r²SCAN gives NaBO2 (sodium metaborate) in I-42d, tetragonal a computed energy band gap of 7.06 eV.

GGA-PBEsol gives MgBe2Se2S in Cc, monoclinic a static εr of 7.9.